We ran r2SCAN on Au4MgZn3 in P4/mmm and found that its phonon-limited resistivity at 300 K along the most conductive direction (r2SCAN) is 10.29 micro-ohm cm, its maximum-to-minimum directional resistivity ratio from the r²SCAN functional is 1.09, its electrical resistivity due to phonon scattering at 77 K, calculated with Ziman's formula and the r2SCAN functional is 2.49 micro-ohm cm, its temperature coefficient of the phonon-limited resistivity at 300 K in r2SCAN is 0.339 % per K, its electron transport lifetime τtr at 300 K (Drude model, r2SCAN) is 6.0 fs and its unscreened plasma frequency ωp from the r²SCAN functional is 8.79 eV.
When CsKSb in P6_3/mmc is calculated with r2SCAN+rVV10, the theoretical minimum direct energy gap is 0.62 eV.
When C3Ca7F8N6 in R-3m is calculated with r2SCANh, the theoretical minimum direct energy gap is 4.71 eV, the ρ is 2.73 g/cm³ and the E_hull (compound itself excluded from the hull) is 7 meV atom⁻¹.
When the (110) face of Ga2KTe3Tl in P2/m is calculated with r2SCAN+rVV10, the specific surface energy is 0.37 J/m^2.
We ran r2SCAN+rVV10 on AsSc3Se3 in I4_132 and found that its G is 43 GPa and its Young's modulus E is 106 GPa.
When AsLiTa2Te2 in P6_3/mmc is calculated with r2SCAN, the bulk elastic modulus is 74 GPa.
We ran r2SCAN on AsKSiTe in Pca2_1 and found that its V/N is 31.4 Å^3/atom.
We ran r2SCAN on Sb3Se6Y in P2_1/m and found that its bulk elastic modulus is 23 GPa.
We ran r2SCAN, for its lowest face on SSe8 in P1 and found that its surface formation energy per unit area is 0.06 J/m^2.
When the (101) face of O6Pt2Sn in P2/m is calculated with r2SCAN, the IP is 7.01 eV.
When Fe17Si8Ti7 in Fm-3m is calculated with r2SCAN, the maximum local magnetic moment is 2.93 μB, the magnetization is 0.13 T, the magnitude of the spin polarization at the Fermi level is 100 % and the energy change from FM to the most stable non-FM ordering is 11 meV per magnetic atom.
When MgNb2O8Tl4 in P-31m is calculated with r2SCAN with independent particles and HSE06's gap, the Abbe number is 14.2, the spread of the absorption onset energy E_onset between polarisations is 0.66 eV, the electronic contribution to the relative permittivity at the independent-particle level is 4.31, the photovoltaic efficiency limit for an absorber thickness of 500 nm is 1.7 % and the α at λ = 589 nm is 0.00 per μm.
We ran PBEsol on Ca2FGa2N2Na in I4/mmm and found that its ρ(300 K) is 16.6 micro-ohm cm.
When Br8HfZr in C2 is calculated with r2SCAN+rVV10, the V/N is 30.2 Å^3/atom.
We ran optB88-vdW on cubic perovskite RbBiO3 in Pm-3m and found that its V/N is 16.0 Å^3/atom.
We ran r2SCAN on AgCaI3 in R-3 and found that its ρ is 4.80 g/cm³, its E_hull (compound itself excluded from the hull) is 45 meV atom⁻¹ and its atomisation energy per atom is 2.94 eV atom⁻¹.
We ran Boltzmann equation in PET-MAD, on a structure that the potential relaxed and DFT didn't on C3CaK3N6Na in R-3m (temperature: 300) and found that its mean LTC at 300 K (phonon Boltzmann equation, machine-learned force field) is 1.22 W/(m K), its BTE-calculated κ_latt in the direction of easiest heat flow at 300 K (ML interatomic potential) is 1.26 W/(m K), its min. principal κL (300 K, BTE, MLIP) is 1.15 W/(m K), its max/min LTC anisotropy at 300 K (MLIP-BTE) is 1.10, its orientation-averaged phonon thermal conductivity at 300 K excluding phonon-isotope scattering (BTE with MLIP force constants) is 1.22 W/(m K) and its average phonon linewidth as a percentage of frequency at 300 K from a BTE calculation with a machine learning potential (MLP) is 6.49 %.
We ran r2SCAN on the (110) face of BiNaSnZn in P2_12_12_1 and found that its specific surface energy is 0.35 J/m^2.
We ran Boltzmann equation in the hybrid HSE06 on ZnAl2SnN4 in Pc and found that its HSE06 BTE fraction of phonon thermal conductivity arising from intermode tunneling at 300 K is 0.23 %, its ratio of largest to smallest principal lattice thermal conductivity at 300 K from the phonon Boltzmann equation at the HSE06 level is 1.07, its phonon thermal conductivity κph in the direction where it is lowest, from the Boltzmann equation with HSE06 at 300 K is 54.53 W/(m K), its mean frequency-normalised phonon linewidth at 300 K from HSE06 Boltzmann transport is 0.49 %, its orientationally averaged κph at T = 300 K from the BTE with HSE06 force constants is 56.34 W/(m K) and its directionally averaged HSE06 κL at 300 K with 20 nm grains is 4.5 W/(m K).
When Pt7I8Br6 in Pnnm is calculated with HSE06, the theoretical minimum direct energy gap is 2.16 eV and the theoretical energy gap including spin-orbit interaction is 2.04 eV.
When Cu3Ga2O6Sc in P6_3/mcm is calculated with r2SCAN+U, the G is 55 GPa and the Young's modulus E is 148 GPa.
When BaGaHSn in R3m is calculated with r2SCAN, the magnetization M is 0.00 μB per atom.
When LaB3O6 in Pca21 is calculated with r2SCAN, the theoretical bandgap energy is 5.35 eV.
We ran r2SCAN on B6NbTi2 in R-3m and found that its ρ(300 K) is 5.8 micro-ohm cm.
When orthorhombic PtSi is calculated with HSE06, intrinsic part, bands filled at 300 K, the spin-Hall conductivity (SHC) at the HSE06 level is 109 ħ/e S/cm and the unconventional spin Hall conductivity (HSE06, spin polarisation along the spin flow) is 73 ħ/e S/cm.
When Ge2HoPt7 in I4/mmm is calculated with r2SCAN, the ρ is 16.62 g/cm³, the E_hull (compound itself excluded from the hull) is 10 meV atom⁻¹ and the DOS at EF is 0.28 per eV per atom.
When rutile F2Zn in P4_2/mnm (temperature: 300) is calculated with r2SCAN, the maximum directional lattice thermal conductivity at 300 K from the Boltzmann transport equation with r2SCAN is 9.19 W/(m K), the r2SCAN-BTE orientationally averaged lattice thermal conductivity at 300 K in the isotopically pure limit is 7.79 W/(m K), the four-phonon contribution to the total scattering rate of heat-carrying phonons at 300 K (BTE, r2SCAN) is 13.0 %, the phonon MFP at 50% of cumulative κL at 300 K from the Boltzmann transport equation with r2SCAN is 11.8 nm, the κph,a (300 K, r2SCAN BTE) is 6.96 W/(m K) and the b-axis κl at T = 300 K obtained by solving the BTE with the r²SCAN functional is 6.96 W/(m K).
When K2O3Sn2 in I2_13 (wavelength: 580, thickness: 600, diameter: 10, bias: 0.5, gap: HSE06, bands: semilocal) is calculated with AMSET (on r2SCAN's bands), the μn (photodiode) is 34.8 cm2/V·s and the mobility μp of holes in the photodiode material is 208.4 cm2/V·s.
We ran r2SCAN on the (20-3) surface of Li2Ni19Si6O32 in C2/m (remark: may be polar) and found that its specific surface energy is 1.60 J/m^2.
We ran r2SCAN on NO2Ti2 in P-3m1 (remark: the magnetic order is undecided) and found that its maximum local magnetic moment is 0.21 μB, its magnetization is 0.14 T, its magnitude of the spin polarization at the Fermi level is 4 % and its energy change from FM to the most stable non-FM ordering is -0.2 meV per magnetic atom.
We ran r2SCAN+rVV10 on O8Os3 in Cmmm and found that its bulk elastic modulus is 253 GPa.
We ran G0W0@r2SCAN on Bi2Sb in Imma (start: r²SCAN) and found that its hot-electron lifetime at 2 eV (G0W0) is 11.3 fs, its electron IMFP at 2 eV (G0W0) is 14.6 nm, its G0W0 hole lifetime at 2 eV is 16.6 fs, its hot-hole inelastic mean free path λh at 2 eV from one-shot GW is 12.3 nm and its electron IMFP at 5 eV (G0W0) is 2.0 nm.